{"formula": "LiMnS2", "sg": "I41/amd", "xc": "r2SCAN+rVV10", "mass per unit volume [g/cm3]": 3.29, "E_hull (compound itself excluded from the hull) [meV per atom]": 7, "atomization energy per atom [eV per atom]": 3.98, "density of states at the Fermi level [per eV per atom]": 0.15}
{"formula": "Cs2CoMnF6", "sg": "Fm-3m, no. 225", "xc": "r2SCAN+rVV10", "mass per unit volume [g/cm3]": 5.37, "E_hull (compound itself excluded from the hull) [meV per atom]": 8, "atomization energy per atom [eV per atom]": 4.35}
{"formula": "TiCl3 (titanous chloride)", "sg": "R32, no. 155", "xc": "GGA-PBE", "mass per unit volume [g/cm3]": 2.66, "E_hull (compound itself excluded from the hull) [meV per atom]": 67, "atomization energy per atom [eV per atom]": 4.00, "experiment": "TiCl3 (phase not stated): density = 2.66 g/cm³ (298 K, printed as relative density), cohesive energy = 3.93 eV per atom (heats of formation)"}
{"formula": "LiVBr4", "sg": "P21/c, no. 14", "xc": "r2SCAN+U+rVV10", "mass per unit volume [g/cm3]": 4.29, "E_hull (compound itself excluded from the hull) [meV per atom]": 53}
{"formula": "Ca2HfO4", "sg": "Pbam, no. 55", "xc": "r2SCAN+U", "mass per unit volume [g/cm3]": 5.84, "E_hull (compound itself excluded from the hull) [meV per atom]": 3}
{"formula": "OsAsS", "sg": "Fdd2", "xc": "r²SCAN", "mass per unit volume [g/cm3]": 10.01, "E_hull (compound itself excluded from the hull) [meV per atom]": 20, "atomization energy per atom [eV per atom]": 5.07, "experiment": "OsAsS (arsenopyrite type, P21/c): density = 10.03 g/cm³ (298 K, X-ray density)"}
{"formula": "Rb2NiFeO4", "sg": "C2, no. 5", "xc": "r2SCAN+U", "mass per unit volume [g/cm3]": 4.39, "E_hull (compound itself excluded from the hull) [meV per atom]": 25}
{"formula": "Pd5Cl14", "sg": "C2, no. 5", "xc": "r2SCAN+rVV10", "mass per unit volume [g/cm3]": 3.88, "E_hull (compound itself excluded from the hull) [meV per atom]": 31, "atomization energy per atom [eV per atom]": 2.77}
{"formula": "Y4MnFe3O12", "sg": "P-1", "xc": "r²SCAN", "mass per unit volume [g/cm3]": 5.71, "E_hull (compound itself excluded from the hull) [meV per atom]": 7, "atomization energy per atom [eV per atom]": 6.25}
{"formula": "Ag4MgSnTe4", "sg": "P4mm, no. 99", "xc": "HSEsol", "mass per unit volume [g/cm3]": 7.42}
{"formula": "MoKrI3", "sg": "P-6m2, no. 187", "xc": "r2SCAN+rVV10", "mass per unit volume [g/cm3]": 4.91, "E_hull (compound itself excluded from the hull) [meV per atom]": 10, "atomization energy per atom [eV per atom]": 2.39}
{"formula": "LiLaO2", "sg": "P4/nmm, no. 129", "xc": "r²SCAN", "mass per unit volume [g/cm3]": 5.62, "E_hull (compound itself excluded from the hull) [meV per atom]": 230, "atomization energy per atom [eV per atom]": 5.61}
{"formula": "alpha-pentatantalum trisilicide", "sg": "I4/mcm, no. 140", "xc": "r²SCAN", "mass per unit volume [g/cm3]": 13.01, "E_hull (compound itself excluded from the hull) [meV per atom]": 53, "atomization energy per atom [eV per atom]": 7.34, "density of states at the Fermi level [per eV per atom]": 0.42, "experiment": "density = 13.06 g/cm³ (X-ray)"}
{"formula": "KAsF6 (potassium hexafluoroarsenate(V))", "sg": "R-3, no. 148", "xc": "r2SCAN+rVV10", "mass per unit volume [g/cm3]": 3.59, "E_hull (compound itself excluded from the hull) [meV per atom]": -254, "atomization energy per atom [eV per atom]": 3.85}
{"formula": "YCoGa5", "sg": "P4/mmm", "xc": "GGA-PBE", "mass per unit volume [g/cm3]": 6.74, "E_hull (compound itself excluded from the hull) [meV per atom]": -6, "atomization energy per atom [eV per atom]": 3.65, "density of states at the Fermi level [per eV per atom]": 0.30}
{"formula": "Cs3FeCl5", "sg": "I4/mcm, no. 140", "xc": "r2SCAN+U+rVV10", "mass per unit volume [g/cm3]": 3.48, "E_hull (compound itself excluded from the hull) [meV per atom]": 14}